AlTaCSi [R3m] was studied in SCAN, where its DOS within ~0.2 eV of E_F equals 0.247 states/eV per atom and its Fermi-surface average of v_F equals 6.682 10⁵ m/s.
Within GGA-PBE, Ag1 W1 [#221] is found to have a DOS within ~0.2 eV of E_F of 1.300 states/eV per atom and a Fermi-surface average of v_F of 3.638 10⁵ m/s.
CoFe [Cmmm] (+0.75% uniaxial strain along [001]) was studied in GGA-PBEsol, where its DOS within ~0.2 eV of E_F equals 0.890 states/eV per atom, its Fermi-surface average of v_F equals 3.587 10⁵ m/s, its spin polarisation near the Fermi level equals -60.78 %, its maximum local spin moment equals 2.559 μB, its E_strain equals 0.425 meV/atom and its uniaxial normal stress (compression negative) equals 2.013 GPa. In the lab, unstrained CoFe (Pm-3m) shows an ordered moment of 2.8 μB (for Fe, ordered alloy, approximate, neutron diffraction and magnetization).
Within GGA-PBEsol, Au5 Pd1 [#155] is found to have a DOS within ~0.2 eV of E_F of 0.313 states/eV per atom.